Calculated properties

* hexagonal zirconium trichloride in P63/mcm, Sn at the Zr position, 1-in-6 replacement: LDA (remark: doubtful: the average over energy may be far from the value at the Fermi level itself, and can even change the other way) density of states within about 0.4 eV of the Fermi level 0.118 states/eV per atom
* trigonal Ag1 Cu3 Ta2 in P3m1, neutral Cu-on-Ag antisite, 24-atom supercell, referenced to the pure elements: PBEsol formation energy 0.0 eV
* Co1 Fe1 Te2, Cu at the Fe position in a sheet, doped with 11.1% copper, biaxially strained in-plane by +0.75%: PBEsol (remark: doubtful: the cells may be in different spin or electronic states, so their differences needn't come from the stated change) density of states within about 0.4 eV of the Fermi level 0.975 states/eV per atom, spin polarisation near the Fermi level 9.58 %, net spin moment of the cell 4.09 μB, largest spin moment on one atom 1.671 μB
* triclinic Al2 As4 Ga3 In1 P2 in P1: PBE (remark: doubtful: it includes the strain energy of another functional's geometry) energy of mixing from In2AlPAs2 and Ga2AlPAs2 in the Cm structure 6.375 meV/atom
* AlNbO4 in Cmc21: SevenNet-l3i5 (machine-learned potential) formation energy -2.5 eV/atom
* orthorhombic Cd1 O6 Sn5 in Pmm2, freestanding sheet, 1L: LDA (remark: doubtful) electron affinity 3.2 eV
* zinc-blende AlP in F-43m, (110) surface, 9.7 Å film: r²SCAN electron affinity 4.7 eV
* In2Ga3PAs4 in R3m, (11-20) surface, 8.2 Å film: PBEsol electron affinity 4.0 eV